Computed values

compound  space group  system  theory  volume [Å³/atom]
Ag2CuSiSe4  I-42m  -  vdW-DF-cx  23.0
monoclinic C6 Cl6  P2_1/c, No. 14  -0.5% (100) biaxial strain  rVV10  17.8